Calculated properties

At the HSE06 level, a (100)-oriented slab of AgCu7 intermetallic (≈7 Å thick, Ag → Rh substitution at the outermost Ag sites) shows a vacuum work function of 4.41 eV.